Formula	Symmetry	System	Functional	Remark	Conduction-band effective mass [m₀]
thortveitite-type indium germanate	No. 12	+0.8% uniaxial strain along [100]	GGA-PBE	-	0.23
ZnHgCd2Te4	No. 156	-	r2SCAN meta-GGA	-	0.06
Cd2BeS2Se	No. 156	-	GLLB-SC	-	0.19
SnSiC2	No. 187	-	DFT-LDA	-	0.30
Cs4Cl3Br	No. 47	-	DFT-LDA	-	0.50
SnSi4C5	No. 160	-	GGA-PBE	-	0.31
zinc metasilicate (ZnSiO3)	No. 44	+1% biaxial strain in the (010) plane	PBEsol+D3	-	0.32
Al4GaYN6	No. 8	-	revPBE	-	0.27
calcium fluoride (CaF2)	No. 62	-3% uniaxial strain along [010]	r2SCAN meta-GGA	-	1.21
ZnTeMoO6	-	ultrathin sheet, on the lattice of CdTeMoO6	r2SCAN meta-GGA	-	1.23
In2O2ClBr	No. 25	-	LDA (VWN)	-	0.27
Sn2GeSe6	No. 162	-	r2SCAN+D3(BJ)	-	0.33
BAl2PAs2	No. 44	-	GGA-PBE	doubtful	0.36
TeMoO6	No. 127	at 5 GPa	r2SCAN meta-GGA	doubtful	0.20
AlGaIn2Sb4	No. 8	-	r2SCAN meta-GGA	-	0.03
SiGeO4	P21	+1.5% biaxial strain in the (001) plane	PW91	-	0.66
Ag2BaGeS4	No. 121	+1% biaxial strain in the (001) plane	GGA-PBEsol	-	0.20
CsRbSCl6	P4/nmm	-	WC	-	0.59
Zn4Se3Te	No. 156	-	GGA-PBE	-	0.10
TaSbV2O10	No. 75	+1.6% biaxial strain in the (001) plane	GGA-PBEsol	doubtful	1.16
Cu2CdO4	I41/amd	-	DFT-LDA	-	2.38
Sn3PbBa2O9	No. 123	+1% uniaxial strain along [100]	r2SCAN meta-GGA	-	0.23
SnHfCd4O8	No. 10	at 7.5 GPa	GGA-PBE	-	0.19
GeSn5N8	F-43m	-	GGA-PBE	-	0.09